DFT results

- SnGeBi4Se8, atomically thin sheet, in-plane εxx = εyy = +2%: mTASK (remark: doubtful) E_vac − E_CBM 5.63 eV